Simulation summary

| crystal | symmetry | system | method | remark | result |
|---|---|---|---|---|---|
| bixbyite indium oxide | - | Be(In), In site with C2 symmetry, +3 charge state, Be off-center, free-carrier scattering neglected, defect concentration 1×10²⁰ cm⁻³ | r2SCAN + T-matrix and Boltzmann transport | this method missed its lab check on dopants that give free carriers; the defect's scattering is probably a little low | mean defect-induced phonon scattering rate at 0.5 THz 0.16 ns⁻¹; mean defect-induced phonon scattering rate at 1 THz 2.4 ns⁻¹; mean defect-induced phonon scattering rate at 1.5 THz 12 ns⁻¹; mean defect-induced phonon scattering rate at 2 THz 45 ns⁻¹; mean defect-induced phonon scattering rate at 3 THz 130 ns⁻¹; mean defect-induced phonon scattering rate at 4 THz 130 ns⁻¹ |
| amorphous mixed oxide of indium, gallium and zinc in the atomic proportions 5:1:6 | - | O atom (bonded to 1 In and 3 Zn; 2.94 Å from the defect) at an O vacancy with one H 3.7 Å away (charge -1; as H on metal; the missing O was bonded to 2 In and 2 Zn; the metals nearest to the vacant site are Zn at 1.8 Å, In at 2.0 Å, Zn at 2.3 Å, In at 2.7 Å and In at 3.4 Å) | DFT-r2SCAN | such values missed their lab check; a learned potential made the glass; it may ionize in a larger cell; metals trap two of the electrons, and in HSE06 such forms are almost never as stable as charge +1 | ¹⁷O quadrupolar coupling constant C_Q -2.02 MHz; electric-field-gradient (EFG) asymmetry η 0.80 |
| gas-phase ligand-transfer reaction between CrO2Cl2 and SiH3N(CH3)2 that yields CrO2(N(CH3)2)Cl and SiH3Cl | - | - | CCSD(T)//ωB97X-D3(BJ) | not checked against measurements | enthalpy of reaction at 298 K -78.9 kJ/mol |
| oxidation by H2O2(aq) combined with F⁻ of the silicon-germanium bond in the Si(GeH3)3-GeH3 cluster used to model SiGe | - | microsolvated by 3 additional waters, 1 M etchant with its components preassociated, oxidation via a stepwise route | B3LYP-D4/C-PCM | this method missed its lab check; ωB97M-V's barriers for Ge and SiGe are far above those from measured etch rates | increase in Gibbs energy at 25 °C across the pair of points setting the barrier in ωB97M-V 109.6 kJ/mol |
| the aqueous oxidation of the Si-B bond of SiF3-BH3⁻ (a cluster model of boron-doped silicon) by peracetic acid | - | 3 further explicit waters, etchant at 1 mol/L, an alternative to the lowest path found, one-step oxidation | r2SCAN-D4/SMD//B3LYP-D4 | this method missed its lab check | largest free energy barrier at 25 °C measured from the reactants or any preceding minimum 63.8 kJ/mol |
| O2 on OH/H-terminated GaN(10-10), one OH per top Ga and one H per top N | - | molecular adsorption, coverage 1.01 nm⁻² | r2SCAN+rVV10 | not checked against measurements | energy of adsorption, negative when adsorption is favorable -0.18 eV |
| Mo–O bond cleavage in MoO2(OH)-OMoO2OH (a cluster model of MoO3) by H2PO4⁻ in aqueous solution | - | explicit solvation by 3 further H2O, 1 mol dm⁻³ etchant, mechanism in which the metal first coordinates the new ligand | ωB97M-V/SMD//B3LYP-D4 | this method missed its lab check; includes the metal's uptake of water; the metal may hold too few waters; forms with a further bridge, which can be much lower, were left out | ΔE_elec of the product complex vs. separated reactants -108.7 kJ/mol |
| O3 on the unhydroxylated, clean rutile GeO2(110) slab | - | molecular adsorption, coverage 0.93 nm⁻² | RPBE-D3//r2SCAN+rVV10 | depends on the slab's thickness | energy of adsorption, negative when adsorption is favorable -0.43 eV |
| adsorbed CoH(PF3)4 on CoSi(100) (mixed Co/Si termination, Co precoverage 20.5 nm⁻²) | - | slab cell with a surface area of 1.56 nm² | RPBE//rev-vdW-DF2 | the same calculation in rev-vdW-DF2 missed its lab check on clean surfaces; may include the slab's own magnetism; it may split as it lands; it binds differently on the clean surface | change in adsorption energy relative to the clean surface (positive = weaker binding) 0.34 eV |
| diamond(111) fully capped with F (one F per top C, 1.0 ML) | - | etch step (*C)3CF + HF(g) → (*C)2CF2 + *CH (HF breaking the C-C back bond), A_cell = 0.88 nm² | RPBE//r2SCAN+rVV10 | not checked against measurements | adsorption energy ΔE_ads of the unreacted species (more negative = more strongly bound) 0.05 eV; product energy relative to the separated reactants 9.00 eV |
| acidic hydrolysis of GeF3-OSiH3 (model cluster for the oxide of SiGe) at its Ge–O bond using H3O⁺ in aqueous medium | - | extra explicit waters: 3, etchant: 1 M, mechanism: associative | ωB97M-V/C-PCM//B3LYP-D4 | this method missed its lab check | largest free energy barrier at 25 °C measured from the reactants or any preceding minimum 56.0 kJ/mol; log10 of the pseudo-first-order Eyring rate constant per bond in s⁻¹ at 25 °C and 1 mol/L etchant 3.0 |
| aluminum nitride | - | Re(Al), N↑ − N↓ equivalent to 0 μB at q = 0 and 1 μB at q = -1, higher-lying local minimum at q = -1 | HISS | from an extrapolated curve; such barriers missed their lab check, and real ones can be far lower | classical barrier for electron capture at charge state 0 (configuration-coordinate diagram) 0.20 eV |
| amorphous In-Ga-Zn oxide (In:Ga:Zn = 4:1:1) | - | O atom (bonded to 3 In; 2.47 Å from the defect) at an O vacancy (charge +2; the missing O was bonded to 3 In and 1 Ga; nearest metals Ga at 2.3 Å, In at 2.6 Å, In at 2.6 Å, In at 2.6 Å and Zn at 2.7 Å) | DFT-r2SCAN | not checked against measurements; a learned potential made the glass; without the cell's charged background, about 0.2 eV higher per unit of positive charge; with the core hole its sign may differ | ΔEB(O 1s, initial state) with respect to the pristine-film O average 0.07 eV; O 1s binding energy shift without final-state effects, relative to the same atom in the absence of the defect 0.42 eV |
| 4H-silicon carbide | - | Al(Si)–V(C) pair, minimum-energy configuration at every charge state | DD-r2SCAN | not checked against measurements | defect relaxation volume for q = 0 1.6 Å3; slope of the defect formation energy versus biaxial strain in the (001) plane (tensile positive) for charge state 0 56 meV/%; minimum ∂E_form/∂ε over orientations, uniaxial tension along [100] with lateral relaxation, charge state 0 13 meV/%; maximum ∂E_form/∂ε over orientations, uniaxial tension along [100] with lateral relaxation, charge state 0 42 meV/% |
| initially bare Nb(110), after adsorbing 4.3 F per nm² | - | reaction 1/2 F2(g) → F(surface), 0.92 nm² cell | rev-vdW-DF2//r2SCAN+rVV10 | r2SCAN+rVV10 missed its lab check | average reaction energy from zero to this coverage -4.76 eV; coverage-averaged reaction energy, 3.3 nm⁻² → this coverage -4.74 eV |
| Ni_W–H_ad complex in free-standing monolayer 2H-WS2 | - | - | DFT-HSE06 | such sites, shapes and spins missed their lab check | H–S bond length to the nearest neighbor (q = -2) 1.35 angstrom; H atom height h relative to the outer atomic plane of the sheet at charge -2 1.08 angstrom; net atomic charge of H from Bader analysis, charge state -2 -0.03 e |
| amorphous InGaZnO4 with 6.9 OH per nm² | - | band of the O-H stretch of weakly hydrogen-bonded OH bonded to two Zn (one mode per cell) at the reacting site after the step O-H* + HfCl4 → O-HfCl3* + HCl, 1.2 nm² cell | r2SCAN+rVV10 | not checked against measurements; one small patch, and a learned potential made the glass; the product may have lower forms | IR intensity per cell with the field normal to the surface 57 km/mol |
| cubic ordered Ga0.75Al0.25P | P-43m, #215 | C(Ga), chemically ordered alloy | r2SCAN with HSE06 band edges | a charge may not be stable; this method missed its lab check | ε(0/+) − Ev 1.39 eV; Ec − ε(0/+) 0.90 eV; ε(−/0) − Ev 1.53 eV; Ec − ε(−/0) 0.75 eV |
| CHOH on the (321) surface of molybdenum precovered with 10.8 fluorine atoms per nm² | - | slab cell with a surface area of 1.11 nm² | rev-vdW-DF2 | - | minimum adsorbate–surface C–Mo distance 2.16 angstrom; C–H bond distance in the adsorbate 1.10 angstrom; C–O bond distance in the adsorbate 1.42 angstrom; O–H bond distance in the adsorbate 0.98 angstrom |
| α-cristobalite SiO2(101) with a single-silanol density of 4.9 nm⁻² | - | band of the rock of CH2 bonded to C and N (mixed with the torsion of OH bonded to Si; C-C stretch of CH2 bonded to two C; the 2nd highest in wavenumber of 4 such; one mode per cell) at the reacting site after the step O-H* + SiMe3(NC4H8) → O-SiMe2(NC4H8)* + CH4, 1.6 nm² per periodic cell | rev-vdW-DF2 | such values missed their lab check in r2SCAN+rVV10; the product may have lower forms | harmonic vibrational wavenumber ν̃ 1034 cm-1 |
| amorphous Si3N4 with 4.3 F and 4.3 NH per nm² | - | O atom (in C2H3O2; bonded to C, and to Si of the surface) of reacted acetic acid (split into C2H3O2 (on Si) and H (on N)), coverage 0.86 per nm² | r2SCAN ΔSCF on r2SCAN+rVV10 geometries | not checked against measurements; one small patch, and a learned potential made the glass; the surface is metastable, as it has a lower form; other products may be lower | O 1s BE shift (reference: O attached to C in AcOH vapor) -0.60 eV; initial-state component of the O 1s binding energy shift with respect to O bound to C in gaseous AcOH 1.07 eV; final-state contribution to the O 1s core-level shift relative to O bonded to C in gas-phase AcOH -1.67 eV |
| amorphous mixed oxide of indium, gallium and zinc in the atomic proportions 2:3:1 | - | In atom (bonded to 5 O; to 4 O without the defect; 1.99 Å from the defect) at an O vacancy (charge +2; the missing O was bonded to 1 In and 2 Ga; nearest metals Ga at 1.9 Å, In at 2.0 Å, Ga at 2.2 Å, In at 2.9 Å and Ga at 3.6 Å) | HSE06 on r2SCAN geometries | such values missed their lab check, which had only other elements; a learned potential made the glass; includes a lasting rearrangement of the glass; the sign means little, as η is near 1 | ¹¹⁵In nuclear quadrupole coupling constant (C_Q) 211 MHz |
| bare Ag(111) | - | ordered monolayer of the carboxylic acid C12H25NO2 (R-COOH → RCOO* + ½ H2, R = 11-aminoundecyl), 3.97 molecules per nm², 2 per cell | optB88-vdW on rev-vdW-DF2 geometries | this kind of calculation missed its lab check; such changes were mostly too negative; noisy by about 0.05 eV | coating-induced work function change -0.93 eV |
| adsorbate-free β-Ga2O3(010) | - | Hf atom (in C6H18HfN3; bonded to 3 N, and to 2 O of the surface) of the adsorbed product of the step Hf(NMe2)4 → Hf(NMe2)3* + NMe2*, surface coverage 0.73 nm⁻² | r2SCAN+rVV10 | the surface is metastable, as it has a lower form; the product may have lower forms | d_min(Hf–N) 2.05 angstrom; longest Hf–N bond 2.27 angstrom; shortest Hf(adsorbate)–O(surface) bond length 1.89 angstrom; longest Hf–O(surf) bond length 2.11 angstrom; height relative to the topmost heavy atom of the surface before adsorption 1.7 angstrom |
| the aqueous cleavage of the Si-N bond of Si(NH2)2(OH)-NHSiH3 (a cluster model of silicon nitride) by HF | - | 6 further explicit waters, etchant at 1 mol/L, associative path | ωB97M-V/SMD//B3LYP-D4 | this method missed its lab check | relative Gibbs energy of transition state 7 (separated reactants = 0), Si–N bond cleavage, 25 °C -27.0 kJ/mol; Gibbs free energy change from the separated reactants to the product complex at 25 °C -68.5 kJ/mol |
| gas-phase abstraction Mo((CH3)3CN)2(N(CH3)2)2 + OH → Mo((CH3)3CN)2(CH3NCH2)(N(CH3)2) + H2O | - | - | ωB97X-D3(BJ) | - | molar reaction entropy ΔrS at T = 298 K and p = 1 bar 14.7 J/(mol K); zero-point energy difference (products minus reactants) -3.6 kJ/mol |
| reaction Al(CH3)2Cl2* + RuCl3* → Ru(CH3)Cl3* + Al(CH3)Cl2* on the Al/Ru-terminated RuAl(110) surface | - | - | harmonic transition-state theory on optB88-vdW//rev-vdW-DF2 | the same calculation in rev-vdW-DF2 missed its lab check on barriers; a bond is so stretched that an adsorbate may be little more than its pieces; close to its periodic image, so may depend on the cell's size; only an estimate, as no saddle converged | base-10 logarithm of the per-site forward rate constant in s⁻¹ at 200 °C and unit coverages 11.7; base-10 logarithm of the per-site forward rate constant in s⁻¹ at 300 °C and unit coverages 11.6; base-10 logarithm of the per-site forward rate constant in s⁻¹ at 400 °C and unit coverages 11.6 |
| aqueous H2O attack, assisted by H3PO4, on the Si-O bond of the SiH(CH3)2-OSiH3 cluster (silylated oxide or low-k film model) | - | extra explicit waters: 3, etchant: 1 M, mechanism: associative | PBE0-D3(BJ)/SMD//B3LYP-D4 | this method missed its lab check | largest free energy barrier at 25 °C measured from the reactants or any preceding minimum 93.8 kJ/mol; log10 of the pseudo-first-order Eyring rate constant per bond in s⁻¹ at 25 °C and 1 mol/L etchant -3.6 |
| ZnTe (F-43m) with Ga on 3.12% of the Zn sites (5.6×10²⁰ cm⁻³) | - | periodic array of neutral dopants, at the undoped r2SCAN+rVV10 lattice, no spin-orbit coupling | TASK on r2SCAN geometries | not checked against measurements | calculated mean height above the valence band edge of the minority-spin impurity band in the forbidden gap 2.45 eV; calculated minority-spin in-gap impurity band minimum (energy above the VBM) 2.15 eV; calculated upper edge of the minority-spin impurity band in the gap, measured from the valence band maximum 2.54 eV; degree of filling of the minority-spin dopant band in the forbidden gap 0.0 %; fraction of the minority-spin in-gap impurity band localized on Ga 34 %; fraction of the minority-spin in-gap impurity band localized on the nearest neighbors of Ga 46 % |
| one Cs atom on a free-standing octahedral (1T) PtSe2 monolayer missing one Se atom from the upper face and a nearest Se atom from the lower face | - | as adsorbed, periodic sheet model with 46 atoms | HSE06+rVV10 on r2SCAN+rVV10 geometries | - | HOMO level, with the atom-side vacuum level as zero -4.66 eV; energy of the lowest unoccupied state referenced to the atom-side vacuum level -3.65 eV |
| Si | Fd-3m | C on Si's site at the Frank partial of vacancy type, Burgers vector 1/3⟨111⟩, line along ⟨110⟩, fault plane (111), core structure: 5/7 ring, with every atom fourfold, one defect per 15.4 Å of line | HSE06 on r2SCAN geometries | not checked against measurements | stable q (core site, EF − EV = Eg/2) 0.00 e; lowest-formation-energy charge state in the bulk crystal, EF at midgap 0.00 e |
| hydroxylated m-HfO2(-111) with 2.3 terminal and 2.3 bridging OH groups per nm² | - | reaction O-H* + O-AlMe(OiPr)* → (O)2Al(OiPr)* + CH4 (later ligand exchange; following O-H* + AlMe2(OiPr) → O-AlMe(OiPr)* + CH4; the grafted Al is bonded to one O and one OH of the surface), in-plane supercell area 1.31 nm² | RPBE//r2SCAN+rVV10 | r2SCAN+rVV10 missed its lab check on barriers | forward activation energy 1.75 eV; Eb,rev referenced to the adsorbed products 1.05 eV |